Simulation summary

When Mo2Se3Te (space group P-6m2) is calculated with PET-OMAD-S+D3(BJ) (machine-learned potential), the mean atomic volume is 19.7 Å³/atom.
We ran r2SCAN on AgSb (space group Fm-3m) and found that its density of electronic states g(E) within roughly 0.2 eV on either side of the Fermi level is 0.495 states/eV per atom, its mean carrier speed at the Fermi energy is 11.61 10⁵ m/s, its polarization-averaged intraband plasma energy is 8.877 eV and its directionally averaged resistivity–mean free path product is 7.641 10⁻¹⁶ Ω m².
We ran Stillinger-Weber (force field) on Hg3SeTe3Zn (space group Pmm2) (+2.4% biaxial strain in the (001) plane) (remark: without LO-TO splitting) and found that its ω_max(Γ) is 253 cm⁻¹.
When CGe2SnTi2 (space group I-4m2) (on the lattice of SnSi2CGe2) is calculated with LDA, the calculated band gap is 0.00 eV.